When monoclinic Hf2CrK2Se6 (space group C2/m) is calculated with r2SCAN+rVV10, the average electron effective mass is 1.80 mₑ.
When K2TbTmO4 (space group P2/m) is calculated with r²SCAN, the average electron effective mass is 0.70 mₑ.
When orthorhombic HfFeF6 (space group Immm) is calculated with r2SCAN+U, the average electron effective mass is 9.20 mₑ.
When tetragonal RhCoTi2Li2Si2 (space group P-4m2) is calculated with r²SCAN, the average electron effective mass is 2.70 mₑ.
When La5MgIr3O16 (space group P-1) is calculated with r²SCAN, the average electron effective mass is 23.00 mₑ.
We ran r2SCAN+U+rVV10 on trigonal Mn2Rb3GeCl9 (space group P-3m1) and found that its average electron effective mass is 0.61 mₑ.
When monoclinic YSbS3 (space group P21/m) is calculated with r2SCAN+rVV10, the average electron effective mass is 0.80 mₑ.
When CaLa2Cu2O7 (space group I4/mmm) is calculated with r²SCAN, the average electron effective mass is 1.40 mₑ.